* low-density amorphous InGaZnO4 (5.53 g/cm³), Zn atom (bonded to 5 O; to 4 O without the defect; 2.91 Å from the defect) at interstitial H (charge +1; as a hydroxyl; nearest metals Ga at 2.3 Å, Zn at 2.6 Å, Zn at 2.9 Å, Zn at 3.6 Å and Zn at 3.6 Å): LAK on r2SCAN geometries (remark: such values missed their lab check; a learned potential made the glass; includes a lasting rearrangement of the glass) C_Q (e²qQ/h) of ⁶⁷Zn -26.9 MHz
* indium zinc oxide (amorphous, 1 In per 3 Zn), Zn atom (bonded to 4 O; 3.45 Å from the defect) at interstitial H (charge -1; as a hydroxyl; nearest metals Zn at 2.4 Å, Zn at 2.4 Å, In at 2.5 Å, In at 2.6 Å and Zn at 3.4 Å): r²SCAN (remark: such values missed their lab check; a learned potential made the glass; it may ionize in a larger cell; metals trap two of the electrons, and in HSE06 such forms are almost never as stable as charge +1) C_Q (e²qQ/h) of ⁶⁷Zn 17.6 MHz, asymmetry parameter η of the electric field gradient tensor 0.64